Compound & Symmetry & System & Functional & Remark & Result \\
\hline
ordered Ba0.5Sr0.5AgZn & #164 & - & r2SCAN & - & ρ_ab (phonon-limited, 300 K) 16.83 μΩ-cm; c-axis electron-phonon resistivity at 300 K 49.52 μΩ-cm; λ_ep 0.385; electron mean free path (EMFP) at 300 K 9.494 nm \\
magnesium silver tin selenide MgAg2SnSe4 & #121 & biaxially strained by +1% in the (100) plane, cell otherwise fixed & PBEsol & - & wavenumber of the lowest-lying optical phonon at the Brillouin zone centre (negative if imaginary) 32.47 cm⁻¹ \\
strontium thorium bromide SrThBr6 & #148 & -2% equibiaxial strain in (0001) & PBEsol & without LO-TO splitting & maximum zone-center phonon frequency (no LO-TO splitting) 187 cm⁻¹ \\
Y-Co-Al compound YCoAl5 & #123 & uniaxially strained by +1% along [100] & r2SCAN+rVV10 & - & mean atomic volume 17.1 A^3/atom \\
La2Pd2PBiO2 & #99 & at 5 gigapascals & PET-OMAD-S (machine-learned potential) & without LO-TO splitting & maximum zone-center phonon frequency (no LO-TO splitting) 351 cm⁻¹ \\
Cu-Sn compound Cu3Sn & #194 & biaxially strained by +2% in the (0001) plane, cell otherwise fixed & r2SCAN+SOC & - & near-Fermi-level density of states (DOS, window half-width ≈ 0.2 eV) 0.284 states/eV per atom; strain-induced change in total energy 8.507 meV atom⁻¹; average in-plane stress (tensile positive) 4.561 GPa \\
Sn5Ge3Si2 & R3m & - & LDA & - & near-Fermi-level density of states (DOS, window half-width ≈ 0.2 eV) 0.128 states/eV per atom \\
gold tin arsenide AuSnAs & #160 & - & PBE0 & - & computed smallest direct gap 1.877 eV \\
Hf-Ti-In compound Hf3Ti2In & #65 & - & PET-MAD-S 1.6 (machine-learned potential) & without LO-TO splitting & maximum zone-center phonon frequency (no LO-TO splitting) 214 cm⁻¹ \\
ordered InP0.75Sb0.25 & #25 & - & r2SCAN+SOC & - & E_form -0.31 eV atom⁻¹ \\
zinc-blende CuO & - & - & HSE06 & - & near-Fermi-level density of states (DOS, window half-width ≈ 0.2 eV) 0.828 states/eV per atom; average v_F 3.998 10⁵ m/s \\
ordered LiMg0.5Zn0.5As & #115 & superlattice with a 1 + 1 repeat & MS-PBEl & - & mean atomic volume 18.7 A^3/atom \\